First-principles data

When Ge$_{2}$MgRh in Cmcm is calculated with r2SCAN meta-GGA, the 4d orbital population per Rh atom (occupied states) is 8.5, the occupied Rh 4d band centre relative to E$_{F}$ is -3.19 eV, the 4s orbital population per Ge atom (occupied states) is 1.5, the occupied Ge 4s band centre relative to E$_{F}$ is -8.93 eV, the 4p orbital population per Ge atom (occupied states) is 3.0 and the occupied Ge 4p band centre relative to E$_{F}$ is -3.84 eV.
We ran r2SCAN meta-GGA on NbO$_{6}$RbU in Imma and found that its 4d orbital population per Nb atom (occupied states) is 2.4, its occupied Nb 4d band centre relative to the VBM is -3.61 eV, its 2p orbital population per O atom (occupied states) is 4.7 and its occupied O 2p band centre relative to the VBM is -2.15 eV.
We ran r²SCAN+rVV10 on CaLa$_{2}$P in R-3m and found that its 5d orbital population per La atom (occupied states) is 2.3, its occupied La 5d band centre relative to E$_{F}$ is -1.64 eV, its 4f orbital population per La atom (occupied states) is 0.1, its occupied La 4f band centre relative to E$_{F}$ is -1.78 eV, its 3p orbital population per P atom (occupied states) is 3.6 and its occupied P 3p band centre relative to E$_{F}$ is -2.65 eV.
We ran r²SCAN+rVV10 on NiCoMnTe3 in P21/m and found that its 3d orbital population per Ni atom (occupied states) is 8.9, its occupied Ni 3d band centre relative to E$_{F}$ is -2.17 eV, its 3d orbital population per Co atom (occupied states) is 7.8, its occupied Co 3d band centre relative to E$_{F}$ is -2.27 eV, its 3d orbital population per Mn atom (occupied states) is 5.6 and its occupied Mn 3d band centre relative to E$_{F}$ is -3.14 eV.
When Ca10(AsO4)6(CO3) in P1 is calculated with r2SCAN meta-GGA, the 2p orbital population per C atom (occupied states) is 1.4, the occupied C 2p band centre relative to the VBM is -5.86 eV, the 4s orbital population per As atom (occupied states) is 0.5, the occupied As 4s band centre relative to the VBM is -8.02 eV, the 4p orbital population per As atom (occupied states) is 1.2 and the occupied As 4p band centre relative to the VBM is -4.56 eV.
We ran r2SCAN meta-GGA on Ir$_{3}$NbO$_{12}$Rb$_{2}$ in C2 and found that its 4p orbital population per Rb atom (occupied states) is 6.0, its occupied Rb 4p band centre relative to E$_{F}$ is -10.09 eV, its 5d orbital population per Ir atom (occupied states) is 6.1, its occupied Ir 5d band centre relative to E$_{F}$ is -5.13 eV, its 4d orbital population per Nb atom (occupied states) is 2.6 and its occupied Nb 4d band centre relative to E$_{F}$ is -4.66 eV.
We ran r²SCAN+rVV10 on Ac$_{3}$BiCs$_{4}$S$_{8}$ in R-3m and found that its 5f orbital population per Ac atom (occupied states) is 0.5, its occupied Ac 5f band centre relative to the VBM is -2.19 eV, its 3p orbital population per S atom (occupied states) is 4.9 and its occupied S 3p band centre relative to the VBM is -0.99 eV.
We ran r2SCAN meta-GGA on N$_{3}$RuSr$_{2}$ in C2/c and found that its 4d orbital population per Ru atom (occupied states) is 6.1, its occupied Ru 4d band centre relative to E$_{F}$ is -4.73 eV, its 2p orbital population per N atom (occupied states) is 4.3 and its occupied N 2p band centre relative to E$_{F}$ is -3.80 eV.
We ran r2SCAN meta-GGA on Co$_{4}$Fe$_{3}$Ge in P4/mmm and found that its 4p orbital population per Ge atom (occupied states) is 3.4 and its occupied Ge 4p band centre relative to E$_{F}$ is -4.96 eV.
We ran r2SCAN meta-GGA on Au$_{5}$Ga$_{2}$Sb$_{2}$ in P-1 and found that its 5d orbital population per Au atom (occupied states) is 9.6, its occupied Au 5d band centre relative to E$_{F}$ is -4.91 eV, its 4s orbital population per Ga atom (occupied states) is 1.5, its occupied Ga 4s band centre relative to E$_{F}$ is -6.23 eV, its 4p orbital population per Ga atom (occupied states) is 2.1 and its occupied Ga 4p band centre relative to E$_{F}$ is -4.12 eV.
When ErCoGa in Pnma is calculated with r2SCAN meta-GGA, the 5d orbital population per Er atom (occupied states) is 2.2, the occupied Er 5d band centre relative to E$_{F}$ is -2.30 eV, the 3d orbital population per Co atom (occupied states) is 7.8, the occupied Co 3d band centre relative to E$_{F}$ is -1.93 eV, the 4s orbital population per Ga atom (occupied states) is 1.2 and the occupied Ga 4s band centre relative to E$_{F}$ is -6.80 eV.
When InAlF6 in R-3 is calculated with r2SCAN meta-GGA, the 2p orbital population per F atom (occupied states) is 5.7 and the occupied F 2p band centre relative to the VBM is -1.42 eV.
When Cu$_{3}$F$_{12}$FeRb$_{2}$ in P1 is calculated with r²SCAN+U, the 4p orbital population per Rb atom (occupied states) is 6.0, the occupied Rb 4p band centre relative to the VBM is -8.64 eV, the 3d orbital population per Cu atom (occupied states) is 8.9, the occupied Cu 3d band centre relative to the VBM is -3.87 eV, the 3d orbital population per Fe atom (occupied states) is 5.5 and the occupied Fe 3d band centre relative to the VBM is -6.03 eV.
We ran r²SCAN+rVV10 on Br$_{6}$RhTl in C2/m and found that its 6s orbital population per Tl atom (occupied states) is 1.3, its occupied Tl 6s band centre relative to the VBM is -5.79 eV, its 6p orbital population per Tl atom (occupied states) is 1.3, its 4d orbital population per Rh atom (occupied states) is 7.8, its occupied Rh 4d band centre relative to the VBM is -2.14 eV and its 4p orbital population per Br atom (occupied states) is 5.2.
When Au$_{3}$Ba$_{2}$Ga$_{6}$ in P-62m is calculated with r2SCAN meta-GGA, the 5p orbital population per Ba atom (occupied states) is 5.9, the occupied Ba 5p band centre relative to E$_{F}$ is -13.45 eV, the 5d orbital population per Au atom (occupied states) is 9.6, the occupied Au 5d band centre relative to E$_{F}$ is -4.98 eV, the 4s orbital population per Ga atom (occupied states) is 1.3 and the occupied Ga 4s band centre relative to E$_{F}$ is -5.90 eV.
We ran r²SCAN+rVV10 on RbNa5Te3 in Cmcm and found that its 4p orbital population per Rb atom (occupied states) is 6.0, its occupied Rb 4p band centre relative to the VBM is -10.84 eV, its 5s orbital population per Te atom (occupied states) is 1.8, its occupied Te 5s band centre relative to the VBM is -9.24 eV, its 5p orbital population per Te atom (occupied states) is 5.3 and its occupied Te 5p band centre relative to the VBM is -0.76 eV.
When Co$_{4}$CuGa$_{11}$ in P2/m is calculated with r2SCAN meta-GGA, the 3d orbital population per Co atom (occupied states) is 8.0, the occupied Co 3d band centre relative to E$_{F}$ is -2.31 eV, the 3d orbital population per Cu atom (occupied states) is 9.7, the occupied Cu 3d band centre relative to E$_{F}$ is -3.18 eV, the 4s orbital population per Ga atom (occupied states) is 1.1 and the occupied Ga 4s band centre relative to E$_{F}$ is -6.69 eV.
When Pd$_{3}$Te$_{8}$V in C2/m is calculated with r²SCAN+rVV10, the 4d orbital population per Pd atom (occupied states) is 9.1, the occupied Pd 4d band centre relative to E$_{F}$ is -3.80 eV, the 3d orbital population per V atom (occupied states) is 3.9, the occupied V 3d band centre relative to E$_{F}$ is -1.39 eV, the 5s orbital population per Te atom (occupied states) is 1.9 and the occupied Te 5s band centre relative to E$_{F}$ is -11.52 eV.
When Np$_{3}$Se$_{4}$ in I-43d is calculated with r2SCAN meta-GGA, the 6d orbital population per Np atom (occupied states) is 2.0, the 5f orbital population per Np atom (occupied states) is 4.3, the occupied Np 5f band centre relative to E$_{F}$ is -1.46 eV, the 4p orbital population per Se atom (occupied states) is 4.4 and the occupied Se 4p band centre relative to E$_{F}$ is -4.36 eV.
We ran r2SCAN meta-GGA on Sc4Mg in I4/m and found that its 3d orbital population per Sc atom (occupied states) is 1.9 and its occupied Sc 3d band centre relative to E$_{F}$ is -0.83 eV.
When AgF$_{6}$GaZn in P-31c is calculated with r2SCAN meta-GGA, the 4p orbital population per Ga atom (occupied states) is 0.5, the occupied Ga 4p band centre relative to the VBM is -5.66 eV, the 2p orbital population per F atom (occupied states) is 5.6 and the occupied F 2p band centre relative to the VBM is -4.40 eV.
When BiLi$_{4}$Rb$_{2}$Sb in Pmm2 is calculated with r²SCAN+rVV10, the 4p orbital population per Rb atom (occupied states) is 6.0, the occupied Rb 4p band centre relative to the VBM is -12.23 eV, the 6s orbital population per Bi atom (occupied states) is 1.7, the occupied Bi 6s band centre relative to the VBM is -9.78 eV, the 6p orbital population per Bi atom (occupied states) is 4.8 and the occupied Bi 6p band centre relative to the VBM is -1.20 eV.
We ran r2SCAN meta-GGA on O$_{6}$PrSbSr$_{2}$ in P2$_{1}$/c and found that its 2p orbital population per O atom (occupied states) is 5.1 and its occupied O 2p band centre relative to the VBM is -1.47 eV.
We ran r2SCAN meta-GGA on Li2MnTiSe4 in P2/m and found that its 3d orbital population per Mn atom (occupied states) is 5.3, its occupied Mn 3d band centre relative to E$_{F}$ is -3.26 eV, its 3d orbital population per Ti atom (occupied states) is 2.6, its occupied Ti 3d band centre relative to E$_{F}$ is -3.01 eV, its 4p orbital population per Se atom (occupied states) is 4.9 and its occupied Se 4p band centre relative to E$_{F}$ is -3.15 eV.
We ran r2SCAN meta-GGA on Ni$_{2}$Sb$_{3}$Te in Pm and found that its 5s orbital population per Te atom (occupied states) is 1.9, its occupied Te 5s band centre relative to E$_{F}$ is -12.13 eV, its 5p orbital population per Te atom (occupied states) is 4.2 and its occupied Te 5p band centre relative to E$_{F}$ is -3.98 eV.
When Al$_{3}$Sr$_{4}$Zn in Pmm2 is calculated with r2SCAN meta-GGA, the 3d orbital population per Zn atom (occupied states) is 10, the occupied Zn 3d band centre relative to E$_{F}$ is -7.22 eV, the 3p orbital population per Al atom (occupied states) is 3.1 and the occupied Al 3p band centre relative to E$_{F}$ is -1.36 eV.
When ZrCu3Ga in P21/m is calculated with r2SCAN meta-GGA, the 4d orbital population per Zr atom (occupied states) is 3.2, the occupied Zr 4d band centre relative to E$_{F}$ is -2.29 eV, the 3d orbital population per Cu atom (occupied states) is 9.7, the occupied Cu 3d band centre relative to E$_{F}$ is -3.51 eV, the 4s orbital population per Ga atom (occupied states) is 1.2 and the occupied Ga 4s band centre relative to E$_{F}$ is -7.12 eV.
When AgCrSe2 in R3m is calculated with r2SCAN meta-GGA, the 4d orbital population per Ag atom (occupied states) is 9.9, the occupied Ag 4d band centre relative to the VBM is -3.67 eV, the 3d orbital population per Cr atom (occupied states) is 4.7, the occupied Cr 3d band centre relative to the VBM is -2.19 eV, the 4p orbital population per Se atom (occupied states) is 4.7 and the occupied Se 4p band centre relative to the VBM is -3.05 eV.
When Fe$_{3}$Ni in P4/mmm is calculated with r2SCAN meta-GGA, the 3d orbital population per Fe atom (occupied states) is 6.7, the occupied Fe 3d band centre relative to E$_{F}$ is -2.91 eV, the 3d orbital population per Ni atom (occupied states) is 8.8 and the occupied Ni 3d band centre relative to E$_{F}$ is -2.91 eV.
When LuO$_{6}$PuRa$_{2}$ in Fm-3m is calculated with r²SCAN+U, the 5d orbital population per Lu atom (occupied states) is 1.3, the occupied Lu 5d band centre relative to the VBM is -2.67 eV, the 4f orbital population per Lu atom (occupied states) is 14, the occupied Lu 4f band centre relative to the VBM is -1.88 eV, the 6d orbital population per Pu atom (occupied states) is 1.7 and the occupied Pu 6d band centre relative to the VBM is -3.13 eV.
When BaCaRhGa in R3m is calculated with r²SCAN+rVV10, the 4p orbital population per Ga atom (occupied states) is 2.5 and the occupied Ga 4p band centre relative to E$_{F}$ is -2.55 eV.
When Cs$_{2}$GdLaS$_{4}$ in P-3m1 is calculated with r²SCAN+rVV10, the 5p orbital population per Cs atom (occupied states) is 6.0, the occupied Cs 5p band centre relative to the VBM is -7.70 eV, the 5d orbital population per La atom (occupied states) is 1.7, the 4f orbital population per La atom (occupied states) is 0.2, the occupied La 4f band centre relative to the VBM is -0.64 eV and the 5d orbital population per Gd atom (occupied states) is 1.7.